{"compound": "Au1 Li2 Sn3 Sr3", "space_group": "R32, #155", "method": "vdW-DF3-opt2", "computed band gap [eV]": 0.00}
{"compound": "Cd7 Mg1 O8", "space_group": "P3m1, #156", "system": "Cu atom occupying a Cd lattice site (site 1 of 3), 7.14% Cu", "method": "HISS", "computed widest gap near the Fermi level [eV]": 1.973, "computed gap between filled and empty levels [eV]": 1.973, "net spin moment of the cell [μB]": 1, "largest spin moment on one atom [μB]": 0.805}